Simulation summary

DFT-PBEsol gives orthorhombic SmYO$_{2}$Br$_{2}$ (space group Imma, #74) an average distance from Y to its 4 nearest neighbors of 2.214 Å.